DFT results

Compound & Space group & System & Method & Remark & Result \\
\hline
beta-silicon nitride & P6_3/m & (Si_N–B_Si) defect complex, +2 charge state, on the 3-fold coordinated N site (N–Si = 1.73 Å) & r²SCAN & such values missed their lab check; the frozen core may make Si's shifts 10 to 20% too large & initial-state Si 2p binding-energy shift from the perfect crystal (one atom 1.2 Å from the defect's centre) 0.84 eV; initial-state Si 2p binding-energy shift from the perfect crystal (one atom 2.6 Å from the defect's centre) 1.92 eV; initial-state Si 2p binding-energy shift from the perfect crystal (one atom 2.8 Å from the defect's centre) 0.75 eV; initial-state Si 2p binding-energy shift from the perfect crystal (one atom 3.0 Å from the defect's centre) 0.45 eV; initial-state Si 2p binding-energy shift from the perfect crystal (one atom 3.1 Å from the defect's centre, the lower in value of 2 sorts there) 1.06 eV; initial-state Si 2p binding-energy shift from the perfect crystal (one atom 3.1 Å from the defect's centre, the higher in value of 2 sorts there) 1.46 eV \\
diamond cubic silicon & Fd-3m & (N_i–Sb_Si) defect complex, q = 0 & r²SCAN & such values missed their lab check; one k-point can split like atoms by about 0.3 eV; the frozen core may make Si's shifts 10 to 20% too large & initial-state Si 2p binding-energy shift from the perfect crystal (one atom 0.9 Å from the defect's centre) 0.35 eV; initial-state Si 2p binding-energy shift from the perfect crystal (one atom 1.8 Å from the defect's centre) -0.24 eV; initial-state Si 2p binding-energy shift from the perfect crystal (mean over 2 atoms 2.8 Å from the defect's centre) -0.06 eV; initial-state Si 2p binding-energy shift from the perfect crystal (mean over 2 atoms 3.4 Å from the defect's centre) -0.19 eV; initial-state Si 2p binding-energy shift from the perfect crystal (mean over 2 atoms 3.6 Å from the defect's centre) 0.24 eV; initial-state Si 2p binding-energy shift from the perfect crystal (one atom 3.9 Å from the defect's centre) 0.01 eV \\
α-quartz SiO2 & P3221 & F on O's site next to P on Si's site, charge -2 & r²SCAN & such values missed their lab check; the frozen core may make Si's shifts 10 to 20% too large & initial-state Si 2p binding-energy shift from the perfect crystal (one atom 2.6 Å from the defect's centre) -1.91 eV; initial-state Si 2p binding-energy shift from the perfect crystal (one atom 3.1 Å from the defect's centre) -2.06 eV; initial-state Si 2p binding-energy shift from the perfect crystal (one atom 4.1 Å from the defect's centre) -1.70 eV \\
4H-silicon carbide & P6_3mc & (F_C–B_Si) defect complex, 4H stacking, q = 0, on lattice sites C (4 × Si, d = 1.89 Å) and Si (4 × C, d = 1.89–1.90 Å) & r²SCAN & such values missed their lab check; the frozen core may make Si's shifts 10 to 20% too large & initial-state Si 2p binding-energy shift from the perfect crystal (one atom 2.6 Å from the defect's centre) 0.60 eV; initial-state Si 2p binding-energy shift from the perfect crystal (mean over 3 atoms 2.8 Å from the defect's centre) 0.04 eV; initial-state Si 2p binding-energy shift from the perfect crystal (one atom 3.3 Å from the defect's centre) 0.14 eV; initial-state Si 2p binding-energy shift from the perfect crystal (mean over 2 atoms 3.5 Å from the defect's centre) -0.04 eV; initial-state Si 2p binding-energy shift from the perfect crystal (mean over 2 atoms 3.7 Å from the defect's centre) -0.03 eV; initial-state Si 2p binding-energy shift from the perfect crystal (one atom 5.5 Å from the defect's centre) 0.16 eV \\